a rearranged form of bare β-Si3N4(0001), after replacing 2 N by 3 O at 2.0 places per nm² (periodic surface cell, 1.50 nm² in area) was studied in r²SCAN+rVV10 (remark: a rebuilt layer, which a real surface needn't reach; from a provisional projection), where its back-bond strength as mean ICOHP before modification, Si–N bonds that stay intact at surface Si bonding to 1 added O equals -7.79 eV and its average Si-N back-bond ICOHP after surface modification (unbroken bonds, surface Si with 1 added O) equals -8.11 eV.
initially clean AlN(10-10) with 2.2 adsorbed HBr molecules per nm² (periodic surface cell, 0.93 nm² in area) was studied in r²SCAN+rVV10 (remark: from a provisional projection), where its back-bond strength as mean ICOHP before modification, Al–N bonds that stay intact at surface Al bonding to 1 added Br equals -6.41 eV and its average Al-N back-bond ICOHP after surface modification (unbroken bonds, surface Al with 1 added Br) equals -5.43 eV.